We ran LDA on Pd2Ga3 (P-3m1) (keeping the Pd2Al3 lattice) and found that its density of states within about 0.2 eV of the Fermi energy is 0.276 states/eV per atom.

We ran r2SCAN+SOC on ScPtZn (P-62m) and found that its density of states within about 0.2 eV of the Fermi energy is 0.673 states/eV per atom.

We ran HISS on La3CuGe3 (Imm2) (under biaxial strain of -1% in the (001) plane) and found that its density of states within about 0.2 eV of the Fermi energy is 0.681 states/eV per atom, its energy relative to the unstrained structure is 2.157 meV/atom and its average in-plane normal stress (+ tensile, − compressive) is -1.446 GPa.

When Zr2P2O (C2/m) (under biaxial strain of -2% in the (100) plane) is calculated with r2SCAN+SOC, the density of states within about 0.2 eV of the Fermi energy is 0.149 states/eV per atom, the energy relative to the unstrained structure is 11.05 meV/atom and the average in-plane normal stress (+ tensile, − compressive) is -4.859 GPa.

We ran r2SCAN on Mn2B (I4/mcm) (-1% biaxial strain in the (100) plane) and found that its density of states within about 0.2 eV of the Fermi energy is 0.738 states/eV per atom, its energy relative to the unstrained structure is 3.205 meV/atom and its average in-plane normal stress (+ tensile, − compressive) is -6.208 GPa.

We ran MS-PBEl on Cd2Sn2SeTe3 (R3m) and found that its density of states within about 0.2 eV of the Fermi energy is 0.138 states/eV per atom.

We ran LDA on Ta2NbSi (Ama2) and found that its density of states within about 0.2 eV of the Fermi energy is 1.118 states/eV per atom.

We ran LDA on TaGe (Pnma) and found that its density of states within about 0.2 eV of the Fermi energy is 0.729 states/eV per atom.

When BaPtNiAs2 (I-4m2) is calculated with AM05, the density of states within about 0.2 eV of the Fermi energy is 0.806 states/eV per atom.

We ran PBEsol on SrMgAl4 (P6/mmm) (+2% uniaxial deformation along [11-20], cell otherwise fixed) and found that its density of states within about 0.2 eV of the Fermi energy is 0.522 states/eV per atom.

When Ta3FeRh2 (P4/mmm) (keeping the Hf3FeRh2 lattice) is calculated with LDA, the density of states within about 0.2 eV of the Fermi energy is 1.168 states/eV per atom, the spin polarisation in the vicinity of the Fermi level is 17.75 % and the maximum local spin moment is 1.512 μB.

When ScTi2N (Cmmm) is calculated with PBEsol, the density of states within about 0.2 eV of the Fermi energy is 0.867 states/eV per atom, the Fermi velocity averaged over the Fermi surface is 2.648 10⁵ m/s, the GH is 71.99 GPa, the isotropic Young's modulus in the Voigt–Reuss–Hill (VRH) scheme is 181.1 GPa, the ħω_p (directional average) is 3.849 eV and the (ρλ)_avg over directions is 10.84 10⁻¹⁶ Ω m².